When the reaction GeCl4 → GeCl3* + Cl* on OH-terminated amorphous HfO2 (6.7 OH nm⁻²) (1.19 nm² cell, gas at 10 Pa) is calculated with transition-state theory on HSE06-D3(BJ)//r2SCAN+rVV10 (remark: r2SCAN+rVV10 missed its lab check on sticking probabilities; a higher saddle may lie on the way; a lower path may exist; one patch of a glass that a learned potential made; with estimated vibrations), the log10 of the rate constant from the adsorbed state in s⁻¹ at 250 °C is 6.9. We ran r2SCAN+rVV10 on triethylaluminium adsorbed on a full inhibitor layer of aniline (bound by aniline → C6H6N* + ½ H2; 2.7 per nm²), less one molecule per cell, on clean W(110) surface (1.48 nm² cell) and found that its shortest distance from the molecule's Al to the surface's W is 2.79 angstrom and its Δz of the precursor's Al from the undisturbed layer's top heavy atom, positive above it is -0.1 angstrom. When the reaction O-H* + Ru(tmm)(CO)3 → O-Ru(CO)3(tmm·H)* (Ru(tmm)(CO)3 = tricarbonyl(trimethylenemethane)ruthenium) at a full inhibitor layer of (3-aminopropyl)triethoxysilane (bound by APTES + H* → SiC7H18NO2* + C2H6O; 0.7 per nm²) on methylated amorphous SiO2 (a model of SiOCH), with 2.8 Si-CH3 and 1.4 OH per nm² (1.45 nm² cell, gas at 10 Pa) is calculated with transition-state theory on optB88-vdW//r2SCAN+rVV10 (remark: not checked against measurements; one patch of a glass that a learned potential made; the product can fall back, so it assumes a further step that takes 1 s; the slab may have a lower form; with estimated vibrations), the log10 of the site-normalised net rate (s⁻¹) at 150 °C, parallel reactions not considered is -10.6, the log10 of the site-normalised net rate (s⁻¹) at 250 °C, parallel reactions not considered is -11.2 and the log10 of the site-normalised net rate (s⁻¹) at 350 °C, parallel reactions not considered is -11.6. When the reaction HfCp(NMe2)3 → Hf(C5H5)(NMe2)2* + NMe2* (HfCp(NMe2)3 = (cyclopentadienyl)tris(dimethylamido)hafnium) on H-covered Ru(0001) (1 ML, fcc sites) (1.01 nm² cell) is calculated with rev-vdW-DF2//r2SCAN+rVV10 (remark: not checked against measurements), the reaction energy with the products still adsorbed, referenced to the separated reactants is 0.06 eV. When MoO2Cl2 adsorbed on a full inhibitor layer of (dimethylamino)dimethyl(3,3,3-trifluoropropyl)silane (bound by SiMe2(C2H4CF3)(NMe2) + H* → SiC5H10F3* + C2H7N; 1.8 per nm²), less one molecule per cell, on OH-terminated amorphous Al2O3 (7.2 OH nm⁻²) (1.11 nm² cell) is calculated with transition-state theory on rev-vdW-DF2//r2SCAN+rVV10 (remark: not checked against measurements; one patch of a glass that a learned potential made; the slab has a lower form; with estimated vibrations), the Arrhenius desorption activation energy of the intact molecule at 400 °C is 1.32 eV, the common logarithm of k_des in s⁻¹ for the molecularly adsorbed species leaving intact at 250 °C is 5.0, the common logarithm of k_des in s⁻¹ for the molecularly adsorbed species leaving intact at 400 °C is 7.9 and the common logarithm of k_des in s⁻¹ for the molecularly adsorbed species leaving intact at 550 °C is 9.7. When the reaction Mo(CO)6 → MoC6O6* (in which its C bonds to the surface's N) on clean TiN (100) facet (1.16 nm² cell, gas at 10 Pa) is calculated with transition-state theory on r2SCAN+rVV10 (remark: this method missed its lab check on sticking probabilities; the product can fall back, so it assumes a further step that takes 1 s; with estimated vibrations), the log10 of the site-normalised net rate (s⁻¹) at 150 °C, parallel reactions not considered is -2.9, the log10 of the site-normalised net rate (s⁻¹) at 250 °C, parallel reactions not considered is -2.6, the log10 of the site-normalised net rate (s⁻¹) at 350 °C, parallel reactions not considered is -4.4 and the log10 of the site-normalised net rate (s⁻¹) at 450 °C, parallel reactions not considered is -5.9. When the reaction AlH3(NMe3) → AlH2(NMe3)* + H* (AlH3(NMe3) = trihydrido(trimethylamine)aluminium) at a full inhibitor layer of aniline (bound by aniline → C6H6N* + ½ H2; 5.4 per nm²) on clean Cu(111) surface (1.48 nm² cell, gas at 10 Pa) is calculated with transition-state theory on rev-vdW-DF2//r2SCAN+rVV10 (remark: not checked against measurements; a lower path may exist; from a constrained structure, not a true saddle; the final products' energy is unknown; with estimated vibrations), the log10 of the site-normalised net rate (s⁻¹) at 150 °C, parallel reactions not considered is -42.6, the log10 of the site-normalised net rate (s⁻¹) at 250 °C, parallel reactions not considered is -34.5 and the log10 of the site-normalised net rate (s⁻¹) at 350 °C, parallel reactions not considered is -28.9. We ran transition-state theory on r2SCAN+rVV10 on bis(ethylcyclopentadienyl)ruthenium adsorbed on Si0.5Ge0.5(100)-(2×1), with one H on each dimer atom (1.22 nm² cell, gas at 10 Pa) (remark: not checked against measurements; one random arrangement of the alloy) and found that its log10 of the equilibrium fractional coverage by the intact molecule at 250 °C, ignoring reactions is -7.7. When the reaction C6H17N2Si* → CH2* + C5H15N2Si* at a full inhibitor layer of bis(dimethylamino)dimethylsilane (bound by SiMe2(NMe2)2 → SiC6H17N2* + ½ H2; 1.2 per nm²) on clean Pt(111) surface (1.67 nm² cell) is calculated with r2SCAN+rVV10 (remark: this method missed its lab check on layers' densities and losses), the barrier height is 1.24 eV. When MoO2Cl2 adsorbed on a full inhibitor layer of butanethiol (bound by BuSH + NH2* → C4H9S* + NH3; 3.4 per nm²) on silicon (100)-(2×1) surface in which every dimer carries one NH2 group and one hydrogen atom (NH2 always on the same side of the row) (1.18 nm² cell) is calculated with rev-vdW-DF2//r2SCAN+rVV10 (remark: not checked against measurements), the ΔE_ads for the molecularly adsorbed state (negative = stable) is -0.34 eV. We ran transition-state theory on r2SCAN+rVV10 (no better than guessing on published processes) on the initial uptake of tetrakis(ethylmethylamido)hafnium with no inhibitor on bare Cu(111) vs. amorphous HfO2 with 6.7 F per nm² (precursor at 10 Pa) (remark: this method missed its lab check on sticking probabilities; first steps on ideal surfaces, not a film's selectivity; one patch of a glass that a learned potential made; the slab has a lower form; this approach missed its lab check on selectivity; uptake on Cu(111) may be too high; uptake on fluorinated HfO2 may be too high) and found that its decadic logarithm of the precursor uptake rate on Cu(111) divided by that on fluorinated HfO2 at 150 °C is 0.0 and its decadic logarithm of the precursor uptake rate on Cu(111) divided by that on fluorinated HfO2 at 250 °C is 0.0. When the reaction HfCl4 → HfCl3* + Cl* at a full inhibitor layer of butanethiol (bound by BuSH → C4H9S* + ½ H2; 5.0 per nm²), less one molecule per cell, on Mo(110)-(2×1)-O (0.5 ML, threefold hollow sites) (1.82 nm² cell) is calculated with r2SCAN+rVV10 (remark: not checked against measurements; the inhibitors move aside, over an unknown barrier; the reference layer relaxed to a lower form; the top may be a constrained point on the way into the layer), the transition-state level, with the zero of energy at the separated reactants is -0.52 eV. We ran transition-state theory on r2SCAN+rVV10 on the reaction N-[C6H12BO2]* + Hf(NMe2)4 → N-Hf(NMe2)3* + [C6H12BO2]NMe2 (Hf(NMe2)4 = tetrakis(dimethylamido)hafnium) at a full inhibitor layer of pinacolborane (bound by HBpin + H* → BC6H12O2* + H2; 1.7 per nm²) on amorphous Si3N4 surface with 4.3 NH2 nm⁻² and 4.3 NH nm⁻² (1.16 nm² cell, gas at 10 Pa) (remark: not checked against measurements; its edge-sharing tetrahedra may be unusually reactive; one patch of a glass that a learned potential made; the slab has a lower form; with estimated vibrations) and found that its log10 of the site-normalised net rate (s⁻¹) at 150 °C, parallel reactions not considered is -23.7, its log10 of the site-normalised net rate (s⁻¹) at 250 °C, parallel reactions not considered is -20.8 and its log10 of the site-normalised net rate (s⁻¹) at 350 °C, parallel reactions not considered is -18.7.